Relaxed structures from a DFT study of interstitial H at the perfect screw dislocation in BN (F-43m)

They can include metastable forms and reference structures, such as a clean host or a free molecule. Learned potentials proposed many of the starting structures, and made any amorphous part.

The defect in the dipole's cell (B288HN288, net moment 1 μB), relaxed in r2SCAN:
577
Lattice="13.5706 -12.5353 1.2763 13.1723 12.5353 -1.2763 0 0 10.2107" pbc="T T T"
N 7.885 5.991 -0.604
B 9.378 6.495 -0.477
N 9.38 8.042 -0.454
N 10.878 3.885 -0.353
N 16.783 6.03 -0.357
B 18.263 6.557 -0.432
N 15.316 3.931 -0.274
B 12.354 4.419 -0.31
B 16.785 4.47 -0.328
N 12.347 5.983 -0.334
B 13.821 6.52 -0.31
N 13.814 8.084 -0.284
B 10.856 8.574 -0.339
B 15.284 8.622 -0.278
N 10.853 10.132 -0.252
N 13.872 1.823 -0.157
B 15.328 2.367 -0.192
N 15.266 10.189 -0.199
B 12.309 10.678 -0.17
B 9.505 0.193 0.009
B 25.101 0.227 0.009
B 2.742 0.285 0.023
B 13.911 0.254 -0.02
B 16.914 -1.806 0.186
N 8.151 -0.386 0.244
B 7.048 0.387 0.244
N 2.708 1.852 0.168
N 11.046 -2.401 0.251
B 4.159 2.398 0.251
N 4.16 3.953 0.34
B 19.947 -3.905 0.51
N 19.95 -2.341 0.46
B 8.084 -1.859 0.48
N 7.129 1.864 0.506
B 22.013 2.336 0.492
N 22.01 3.897 0.517
B 5.638 4.475 0.457
B 7.131 6.531 0.604
B 6.575 -3.899 0.766
N 6.572 -2.335 0.814
B 21.462 -1.898 0.774
N 20.497 1.883 0.779
B 8.649 2.33 0.793
N 8.641 3.892 0.764
B 19.005 4.483 0.82
N 10.123 5.968 0.846
N 19.01 6.033 0.796
N 5.087 -4.417 0.865
N 17.529 3.954 0.936
B 10.13 4.409 0.866
B 11.603 6.498 0.921
B 16.039 6.545 0.942
N 11.599 8.058 0.949
B 17.53 2.396 1.025
N 13.101 3.905 0.998
B 14.571 4.444 0.993
N 14.565 6.008 0.966
N 16.032 8.109 0.965
B 13.069 8.597 1.004
B 3.551 -1.806 1.083
N 21.545 -0.412 1.101
B 20.372 0.426 1.135
N 11.66 1.797 1.078
N 16.075 1.851 1.107
B 13.118 2.339 1.079
N 13.056 10.162 1.084
B 14.511 10.705 1.121
N 25.854 -0.29 1.245
B 16.102 0.284 1.248
N 10.289 -0.32 1.341
N 14.663 -0.263 1.296
N 3.497 -0.234 1.253
N 19.028 -0.221 1.274
B 11.715 0.224 1.264
B 22.937 0.206 1.25
B 0.549 0.256 1.293
B 4.922 0.323 1.333
B 14.704 -1.831 1.429
N 11.865 -10.736 1.472
B 13.321 -10.194 1.473
B 13.264 -3.937 1.548
N 13.25 -2.374 1.467
N 17.684 -2.33 1.543
B 10.297 -1.88 1.525
N 4.906 1.879 1.525
N 13.302 -8.628 1.554
B 14.77 -8.089 1.559
N 14.764 -6.527 1.586
B 11.799 -6.034 1.632
B 16.237 -5.991 1.61
N 11.796 -4.475 1.603
N 16.23 -4.428 1.586
B 17.706 -3.898 1.627
B 19.142 -1.791 1.56
N 22.808 1.774 1.594
B 10.326 -8.122 1.689
N 10.32 -6.563 1.708
N 8.836 -2.419 1.701
B 6.366 2.41 1.708
N 19.212 -6.509 1.757
B 8.828 -3.95 1.773
N 6.388 3.945 1.783
N 20.704 -4.45 1.873
B 21.252 4.446 1.881
N 7.885 5.991 1.949
B 7.328 -5.997 1.95
N 7.33 -4.442 1.957
N 19.753 3.963 2.049
B 7.885 4.437 1.953
B 22.206 -3.966 2.057
N 22.215 -2.441 2.129
B 19.74 2.431 2.126
B 9.378 6.495 2.077
B 18.263 6.558 2.121
N 9.379 8.043 2.101
B 4.336 -3.896 2.2
B 5.787 -1.794 2.249
H 21.535 -0.466 2.2
N 9.427 1.778 2.227
N 10.878 3.885 2.2
B 12.354 4.419 2.243
B 16.785 4.47 2.225
N 12.347 5.983 2.219
N 16.783 6.03 2.196
B 13.821 6.52 2.243
B 10.855 8.574 2.216
N 4.317 -2.325 2.281
B 23.681 -1.888 2.304
N 18.277 1.879 2.302
B 10.895 2.315 2.28
N 15.316 3.932 2.279
N 13.814 8.084 2.269
B 15.284 8.622 2.275
N 10.852 10.132 2.302
N 13.872 1.823 2.396
B 15.328 2.367 2.361
N 15.265 10.189 2.354
B 12.307 10.678 2.385
N 1.302 -0.262 2.53
N 23.681 -0.32 2.486
N 5.696 -0.205 2.533
B 13.911 0.254 2.534
B 18.274 0.312 2.489
N 12.472 -0.291 2.582
N 16.85 -0.235 2.57
B 9.505 0.194 2.562
B 25.102 0.225 2.567
B 2.742 0.285 2.576
N 14.076 -10.711 2.708
B 15.529 -10.167 2.743
N 15.46 -2.348 2.748
B 12.5 -1.857 2.721
B 16.915 -1.806 2.74
N 2.708 1.852 2.721
B 11.099 -10.215 2.825
N 15.517 -8.603 2.825
N 14.011 -4.451 2.836
B 15.48 -3.913 2.828
N 11.046 -2.4 2.804
N 8.151 -0.386 2.797
B 7.048 0.387 2.796
B 4.159 2.399 2.804
N 11.078 -8.647 2.906
B 12.553 -8.113 2.863
B 16.985 -8.065 2.88
N 12.545 -6.551 2.887
N 16.983 -6.506 2.909
B 14.018 -6.014 2.862
B 11.05 -3.956 2.891
N 4.16 3.953 2.893
B 9.574 -6.032 3.031
B 18.463 -5.981 2.984
N 9.574 -4.484 3.007
N 18.46 -4.42 2.963
N 19.95 -2.342 3.019
B 8.084 -1.859 3.033
B 5.638 4.476 3.01
B 19.947 -3.903 3.063
N 7.129 1.864 3.059
B 22.009 2.347 3.058
N 22.013 3.901 3.069
N 8.083 -6.537 3.159
B 7.131 6.533 3.157
B 6.575 -3.898 3.319
N 20.502 1.906 3.339
B 8.649 2.331 3.345
N 8.64 3.892 3.317
N 5.087 -4.417 3.418
N 6.572 -2.335 3.367
B 21.463 -1.896 3.374
B 10.13 4.409 3.419
B 19.006 4.484 3.375
N 10.123 5.969 3.399
N 19.01 6.034 3.351
B 20.388 0.412 3.466
N 17.53 3.955 3.489
B 14.571 4.444 3.546
N 14.565 6.008 3.519
B 11.603 6.499 3.474
B 16.039 6.545 3.495
N 11.599 8.059 3.503
N 16.032 8.109 3.518
B 3.551 -1.806 3.636
N 21.535 -0.397 3.565
N 11.66 1.797 3.631
B 13.118 2.339 3.631
B 17.531 2.398 3.576
N 13.102 3.906 3.551
B 13.068 8.597 3.557
N 13.055 10.162 3.638
N 16.076 1.852 3.659
B 14.51 10.705 3.674
N 25.852 -0.29 3.801
N 3.497 -0.234 3.806
N 19.053 -0.204 3.826
B 11.715 0.224 3.817
B 22.887 0.197 3.838
B 0.548 0.256 3.847
B 16.104 0.285 3.802
N 10.289 -0.32 3.894
N 14.664 -0.262 3.851
B 4.922 0.324 3.886
N 11.864 -10.737 4.026
B 13.32 -10.194 4.026
N 13.25 -2.374 4.02
B 14.705 -1.83 3.982
N 13.302 -8.628 4.107
B 14.77 -8.089 4.112
N 14.764 -6.527 4.139
N 16.231 -4.427 4.138
B 13.265 -3.937 4.101
N 17.687 -2.325 4.096
B 10.298 -1.879 4.077
B 19.152 -1.784 4.119
N 4.906 1.88 4.077
B 10.328 -8.121 4.242
B 11.8 -6.033 4.185
B 16.238 -5.99 4.162
N 11.796 -4.475 4.156
B 17.707 -3.895 4.179
N 22.8 1.777 4.157
N 10.321 -6.562 4.261
N 19.212 -6.509 4.309
B 8.829 -3.95 4.326
N 8.836 -2.419 4.254
B 6.366 2.41 4.261
N 6.388 3.946 4.335
N 20.704 -4.448 4.426
B 21.252 4.446 4.435
B 7.328 -5.996 4.504
N 7.33 -4.442 4.51
B 7.885 4.438 4.505
N 7.885 5.993 4.502
B 22.204 -3.961 4.612
N 19.755 3.957 4.605
B 9.377 6.498 4.629
N 22.211 -2.428 4.684
B 19.745 2.419 4.673
N 16.783 6.03 4.749
B 18.263 6.558 4.675
N 9.377 8.047 4.653
B 4.336 -3.896 4.754
N 4.317 -2.325 4.833
B 5.787 -1.794 4.802
N 9.427 1.778 4.78
B 10.895 2.315 4.833
N 10.878 3.886 4.753
N 15.316 3.932 4.832
B 12.354 4.419 4.795
B 16.786 4.47 4.778
N 12.347 5.983 4.771
B 13.821 6.52 4.796
N 13.814 8.084 4.822
B 10.854 8.577 4.768
B 15.284 8.622 4.828
B 23.675 -1.882 4.859
N 13.873 1.824 4.949
N 18.279 1.882 4.854
B 15.328 2.367 4.913
N 10.849 10.134 4.855
N 15.265 10.189 4.907
B 12.305 10.679 4.937
N 23.668 -0.321 5.044
B 18.292 0.325 5.034
N 1.301 -0.262 5.083
N 12.472 -0.291 5.135
N 5.696 -0.205 5.086
N 16.863 -0.233 5.122
B 9.505 0.194 5.114
B 25.093 0.225 5.119
B 2.741 0.285 5.13
B 13.912 0.254 5.087
N 14.075 -10.711 5.261
B 15.529 -10.167 5.296
N 15.462 -2.347 5.301
B 12.501 -1.857 5.273
B 16.92 -1.804 5.292
N 8.151 -0.386 5.35
B 7.048 0.388 5.349
N 2.707 1.852 5.273
B 11.095 -10.218 5.379
N 15.516 -8.603 5.378
B 12.552 -8.114 5.416
B 16.985 -8.064 5.433
N 12.545 -6.551 5.44
B 14.019 -6.014 5.414
N 14.012 -4.451 5.388
B 11.051 -3.956 5.444
B 15.481 -3.912 5.381
N 11.046 -2.4 5.357
B 4.159 2.399 5.356
N 4.16 3.953 5.445
N 11.077 -8.648 5.459
N 16.984 -6.506 5.461
B 18.464 -5.98 5.537
N 18.46 -4.419 5.516
B 9.574 -6.033 5.584
N 9.575 -4.484 5.56
B 19.947 -3.899 5.615
N 19.946 -2.336 5.567
B 8.084 -1.859 5.586
N 7.129 1.865 5.612
B 22.014 2.334 5.598
N 22.01 3.896 5.621
B 5.638 4.476 5.563
N 8.082 -6.537 5.712
B 7.132 6.534 5.709
B 6.575 -3.898 5.872
N 6.572 -2.335 5.92
B 21.453 -1.858 5.902
N 20.501 1.871 5.88
B 8.649 2.331 5.898
N 8.64 3.893 5.869
B 19.008 4.48 5.926
N 19.011 6.031 5.904
N 5.087 -4.417 5.971
N 17.53 3.954 6.042
B 10.129 4.41 5.971
N 10.123 5.969 5.951
B 11.602 6.499 6.026
B 16.039 6.545 6.048
N 21.522 -0.383 6.128
B 20.414 0.393 6.118
B 17.531 2.398 6.128
N 13.102 3.906 6.103
B 14.571 4.444 6.098
N 14.565 6.008 6.072
N 11.599 8.059 6.055
N 16.032 8.109 6.071
B 13.068 8.598 6.109
B 3.551 -1.806 6.189
N 11.66 1.797 6.184
N 16.077 1.852 6.212
B 13.118 2.339 6.184
N 13.055 10.162 6.19
B 14.511 10.705 6.226
N 10.289 -0.32 6.447
N 14.667 -0.262 6.402
N 25.847 -0.29 6.353
N 3.497 -0.234 6.359
N 19.066 -0.205 6.388
B 11.715 0.224 6.37
B 22.874 0.197 6.377
B 0.545 0.256 6.4
B 4.922 0.324 6.438
B 16.109 0.285 6.354
B 14.706 -1.83 6.534
N 11.861 -10.737 6.579
B 13.319 -10.195 6.579
N 13.251 -2.374 6.573
N 17.688 -2.325 6.649
B 10.298 -1.88 6.63
N 4.906 1.879 6.63
N 13.301 -8.629 6.66
B 14.77 -8.09 6.665
N 14.764 -6.527 6.691
B 11.8 -6.034 6.737
B 16.238 -5.99 6.715
N 11.796 -4.475 6.709
N 16.231 -4.427 6.691
B 13.265 -3.937 6.653
B 17.708 -3.895 6.731
B 19.155 -1.789 6.675
N 22.798 1.778 6.709
B 10.326 -8.123 6.794
N 10.32 -6.563 6.814
N 8.836 -2.419 6.807
B 6.366 2.41 6.813
N 19.212 -6.508 6.862
B 8.828 -3.95 6.879
N 6.388 3.946 6.888
N 20.704 -4.445 6.978
B 21.253 4.441 6.986
B 7.328 -5.997 7.057
N 7.33 -4.443 7.063
B 7.885 4.438 7.058
N 7.885 5.993 7.054
B 22.2 -3.952 7.162
N 22.208 -2.417 7.235
B 19.737 2.409 7.23
N 19.757 3.947 7.155
B 9.377 6.497 7.18
B 18.264 6.557 7.227
N 9.378 8.046 7.203
B 4.336 -3.896 7.306
N 9.427 1.778 7.332
N 10.878 3.885 7.305
B 12.354 4.419 7.348
B 16.785 4.47 7.33
N 12.347 5.983 7.324
N 16.783 6.03 7.302
B 13.821 6.52 7.348
B 10.855 8.576 7.319
N 4.317 -2.325 7.386
B 23.669 -1.878 7.411
B 5.787 -1.794 7.355
N 18.277 1.878 7.408
B 10.895 2.315 7.385
N 15.316 3.931 7.384
N 13.814 8.084 7.374
B 15.284 8.622 7.38
N 10.851 10.135 7.407
N 13.873 1.823 7.501
B 15.328 2.367 7.466
N 15.266 10.189 7.459
B 12.306 10.678 7.489
N 1.3 -0.262 7.635
N 23.657 -0.319 7.597
N 5.696 -0.205 7.638
B 13.913 0.254 7.639
B 18.292 0.322 7.594
N 12.472 -0.291 7.687
N 16.864 -0.234 7.675
B 9.505 0.193 7.667
B 25.087 0.226 7.671
B 2.741 0.285 7.682
N 14.074 -10.711 7.814
B 15.528 -10.167 7.849
B 12.5 -1.857 7.826
B 16.919 -1.805 7.845
N 2.707 1.852 7.825
B 11.093 -10.218 7.932
N 15.516 -8.604 7.931
N 14.012 -4.451 7.941
B 15.481 -3.913 7.934
N 11.046 -2.401 7.909
N 15.462 -2.347 7.854
N 8.151 -0.386 7.902
B 7.048 0.387 7.902
B 4.159 2.399 7.909
N 11.076 -8.648 8.012
B 12.551 -8.114 7.968
B 16.985 -8.065 7.985
N 12.545 -6.551 7.992
N 16.983 -6.506 8.014
B 14.018 -6.014 7.967
B 11.05 -3.957 7.996
N 4.16 3.953 7.998
B 9.573 -6.034 8.137
B 18.464 -5.98 8.09
N 9.574 -4.485 8.112
N 18.46 -4.419 8.069
N 19.946 -2.337 8.12
B 8.084 -1.859 8.138
B 22.015 2.332 8.149
B 5.638 4.476 8.115
B 19.947 -3.9 8.168
N 7.129 1.864 8.164
N 22.01 3.894 8.174
N 8.082 -6.54 8.264
B 7.132 6.532 8.261
B 6.575 -3.899 8.424
N 20.499 1.864 8.437
N 8.64 3.892 8.422
N 5.087 -4.418 8.523
N 6.572 -2.335 8.472
B 21.453 -1.86 8.457
B 8.649 2.33 8.45
B 10.129 4.409 8.523
B 19.007 4.478 8.478
N 10.123 5.969 8.503
N 19.011 6.03 8.455
N 17.53 3.953 8.594
N 14.565 6.008 8.624
B 11.603 6.498 8.579
B 16.039 6.545 8.6
N 11.599 8.059 8.607
N 16.032 8.109 8.623
B 3.551 -1.806 8.741
N 21.52 -0.388 8.736
B 20.411 0.391 8.725
N 11.66 1.797 8.736
B 13.118 2.339 8.736
B 17.53 2.396 8.683
N 13.101 3.905 8.656
B 14.571 4.444 8.651
B 13.069 8.597 8.662
N 13.056 10.162 8.742
N 16.076 1.851 8.764
B 14.511 10.705 8.779
N 25.849 -0.29 8.904
N 3.497 -0.234 8.911
N 19.059 -0.21 8.945
B 11.715 0.224 8.922
B 22.876 0.197 8.932
B 16.106 0.284 8.906
N 10.289 -0.32 8.999
N 14.665 -0.263 8.953
B 0.547 0.256 8.95
B 4.922 0.323 8.991
N 11.86 -10.737 9.132
B 13.318 -10.195 9.131
N 13.25 -2.374 9.125
B 14.704 -1.83 9.086
N 13.301 -8.629 9.212
B 14.77 -8.09 9.217
N 14.764 -6.527 9.244
N 16.231 -4.428 9.244
B 13.264 -3.937 9.206
N 17.687 -2.327 9.203
B 10.297 -1.88 9.182
B 19.151 -1.79 9.226
N 4.906 1.879 9.183
B 10.326 -8.123 9.347
B 11.799 -6.034 9.29
B 16.238 -5.99 9.268
N 11.796 -4.475 9.261
B 17.707 -3.897 9.284
N 22.8 1.778 9.26
N 10.32 -6.564 9.366
N 19.212 -6.509 9.414
B 8.828 -3.951 9.431
N 8.836 -2.419 9.359
B 6.366 2.41 9.366
N 6.388 3.945 9.44
N 20.704 -4.448 9.531
B 21.252 4.441 9.538
B 7.328 -5.999 9.609
N 7.33 -4.443 9.616
B 7.885 4.437 9.61
B 22.205 -3.962 9.712
N 19.755 3.952 9.707
N 22.216 -2.432 9.783
B 19.734 2.415 9.786
B 4.336 -3.896 9.858
N 4.317 -2.325 9.939
B 5.787 -1.794 9.907
N 9.427 1.778 9.885
B 10.895 2.315 9.938
B 23.677 -1.885 9.962
N 18.275 1.876 9.962
N 23.671 -0.316 10.147
N 1.302 -0.261 10.186
N 12.472 -0.291 10.239
N 5.696 -0.205 10.191
N 16.854 -0.235 10.225
B 18.284 0.311 10.15
N 14.075 -10.711 10.365
B 15.529 -10.167 10.401
N 15.459 -2.348 10.406
B 12.5 -1.857 10.378
B 11.094 -10.218 10.484
N 15.516 -8.604 10.483
B 12.552 -8.114 10.521
B 16.985 -8.065 10.538
N 12.545 -6.551 10.545
B 14.018 -6.014 10.52
N 14.011 -4.452 10.494
B 11.05 -3.957 10.549
B 15.48 -3.914 10.486
N 11.077 -8.648 10.564
N 16.983 -6.507 10.567
B 18.464 -5.981 10.642
N 18.46 -4.421 10.621
B 9.573 -6.034 10.689
N 9.574 -4.485 10.665
N 8.082 -6.539 10.817
